Calculated properties

With ωB97M-V//ωB97X-D3(BJ), we obtain for the reactant complex (RC) for the ligand-exchange reaction MoBr$_4$ + SiH$_2$Cl$_2$ → MoBr$_3$Cl + SiH$_2$BrCl in the gas phase (S = 1) (remark: not checked against measurements) a relative enthalpy ΔH at 298 K (isolated reactants taken as zero) of -11.1 kJ mol⁻¹. Calculations on the post-reactive complex for VOCl$_3$ + AlH$_3$ → VH(O)Cl$_2$ + AlH$_2$Cl (ligand exchange, gas phase) (S = 0) with PBE0-D3(BJ)//ωB97X-D3(BJ) (remark: not checked against measurements) yield a relative enthalpy ΔH at 298 K (isolated reactants taken as zero) of -164.6 kJ mol⁻¹. With ωB97M-V//ωB97X-D3(BJ), we obtain for the product complex of the gas-phase ligand exchange MoO2F2 + AlI3 → MoO2FI + AlFI2 (singlet) (remark: not checked against measurements) a relative enthalpy ΔH at 298 K (isolated reactants taken as zero) of -133.2 kJ mol⁻¹. Calculations on the product complex of the gas-phase abstraction Ni(acac)2 + OH → Ni(CH3C(O)CHC(CH2)O)(acac) + H2O (quartet; acac: acetylacetonate) with ωB97M-V//ωB97X-D3(BJ) (remark: not checked against measurements; a ground state's spin is unsure) yield a relative enthalpy ΔH at 298 K (isolated reactants taken as zero) of -144.2 kJ mol⁻¹. With PBE0-D3(BJ)//ωB97X-D3(BJ), we obtain for the reactant complex of the gas-phase reaction Al(CH3CH(CH3)O)(CH3)2 + Si(NH2)4 → Al(NHSi(NH2)3)(CH3)2 + CH3CH(CH3)OH (singlet; second reactant: a molecular model of an amino group; surface modeled: silicon nitride) (remark: not checked against measurements) a relative enthalpy ΔH at 298 K (isolated reactants taken as zero) of -120.4 kJ mol⁻¹. With PW6B95-D3(BJ)//ωB97X-D3(BJ), we obtain for the reactant complex of the gas-phase abstraction Ir(acac)(CO)2 + NH2 → Ir(CH3C(O)CHC(CH2)O)(CO)2 + NH3 (doublet; acac: acetylacetonate) (remark: not checked against measurements) a relative enthalpy ΔH at 298 K (isolated reactants taken as zero) of -10.8 kJ mol⁻¹. With PW6B95-D3(BJ)//ωB97X-D3(BJ), we obtain for an intermediate in the gas-phase ligand-exchange reaction TiCl$_4$ + BH$_3$ → TiHCl$_3$ + BH$_2$Cl (S = 0, new bonds formed and old bonds not yet broken) (remark: not checked against measurements) a relative enthalpy ΔH at 298 K (isolated reactants taken as zero) of -69.5 kJ mol⁻¹. With r²SCAN-D4//ωB97X-D3(BJ), we obtain for the reactant complex of the gas-phase abstraction Ru(PhEt)(chd) + CH3 → Ru(cyclo[C(CH2CH2)CHCHCHCHCH])(chd) + CH4 (doublet; PhEt: ethylbenzene, chd: 1,3-cyclohexadiene) (remark: not checked against measurements) a relative enthalpy ΔH at 298 K (isolated reactants taken as zero) of -2.1 kJ mol⁻¹. With PW6B95-D3(BJ)//ωB97X-D3(BJ), we obtain for the reactant complex of the gas-phase protolysis NbCl5 + HN(CH3)2 → Nb(N(CH3)2)Cl4 + HCl (singlet) (remark: not checked against measurements) a relative enthalpy ΔH at 298 K (isolated reactants taken as zero) of -118.1 kJ mol⁻¹. With r²SCAN-D4//ωB97X-D3(BJ), we obtain for the pre-reactive complex in the gas-phase reaction of Al(CH$_3$)$_3$ with (CH$_3$)$_3$CNH$_2$ forming Al((CH$_3$)$_3$CNH)(CH$_3$)$_2$ and CH$_4$ (S = 0) (remark: not checked against measurements) a relative enthalpy ΔH at 298 K (isolated reactants taken as zero) of -110.9 kJ mol⁻¹. With r²SCAN-D4//ωB97X-D3(BJ), we obtain for the reactant-side complex (gas-phase silylation, ScCl$_3$ + Si$_2$H$_6$ → Sc(SiH$_3$)Cl$_2$ + SiH$_3$Cl) (S = 0) (remark: not checked against measurements) a relative enthalpy ΔH at 298 K (isolated reactants taken as zero) of -45.7 kJ mol⁻¹. Calculations on the pre-reaction complex of the gas-phase oxidative addition RhCl(CO) + CH$_4$ → RhH(CH$_3$)Cl(CO) (S = 1) with PBE0-D3(BJ)//ωB97X-D3(BJ) (remark: not checked against measurements; a structure keeps a stray imaginary mode) yield a relative enthalpy ΔH at 298 K (isolated reactants taken as zero) of -10.0 kJ mol⁻¹. Calculations on the prereaction complex for the insertion SiH$_3$CH$_3$(g) + SiH$_2$(g) → CH$_3$SiH$_2$SiH$_3$(g) (S = 0) with ωB97M-V//ωB97X-D3(BJ) (remark: not checked against measurements) yield a relative enthalpy ΔH at 298 K (isolated reactants taken as zero) of -49.6 kJ mol⁻¹. Calculations on an intermediate of the gas-phase ligand exchange Ti(N(CH3)2)4 + AlH(CH3)2 → TiH(N(CH3)2)3 + Al(N(CH3)2)(CH3)2 (S = 0, new bonds formed and old bonds not yet broken) with PBE0-D3(BJ)//ωB97X-D3(BJ) (remark: not checked against measurements) yield a relative enthalpy ΔH at 298 K (isolated reactants taken as zero) of -132.6 kJ mol⁻¹. With r²SCAN-D4//ωB97X-D3(BJ), we obtain for the reactant complex of the gas-phase abstraction RhCl(PF3)2 + CH3 → Rh(PF3)2 + CH3Cl (doublet) (remark: not checked against measurements) a relative enthalpy ΔH at 298 K (isolated reactants taken as zero) of -94.2 kJ mol⁻¹. With PBE0-D3(BJ)//ωB97X-D3(BJ), we obtain for the product complex of the gas-phase ligand exchange AlH(CH3)2 + SiCl4 → AlH(CH3)Cl + SiCl3CH3 (singlet) (remark: not checked against measurements) a relative enthalpy ΔH at 298 K (isolated reactants taken as zero) of -133.4 kJ mol⁻¹.